1. amorphous SiO2 with 4.1 OH per nm², reaction O-H* + O-TaCl4* → (O)2TaCl3* + HCl (later ligand exchange; following O-H* + TaCl5 → O-TaCl4* + HCl; the grafted Ta is bonded to one O and one OH of the surface), 1.45 nm² cell: r2SCAN+rVV10 (remark: one patch of a glass that a learned potential made; the saddle may be that of another motion) H-Cl distance at the transition state (a bond that the reaction forms) 1.35 Å, O-H distance at the transition state (a bond that the reaction breaks) 1.62 Å, Ta-Cl distance at the transition state (a bond that the reaction breaks) 2.79 Å, lower bound on the transition state's imaginary frequency 225 cm-1
2. Si(111) slab whose topmost Si atoms each carry one H, reaction Si-H* + Si2Cl6 → Si-Si(SiCl3)Cl2* + HCl (ligand exchange on a hydrogen-ended surface; SiCl3 = trichlorosilyl), A_cell = 1.15 nm²: r2SCAN+rVV10 H-Cl distance at the transition state (a bond that the reaction forms) 1.74 Å, Si-Si distance at the transition state (a bond that the reaction forms) 2.84 Å, Si-H distance at the transition state (a bond that the reaction breaks) 1.81 Å, Si-Cl distance at the transition state (a bond that the reaction breaks) 2.72 Å, lower bound on the transition state's imaginary frequency 783 cm-1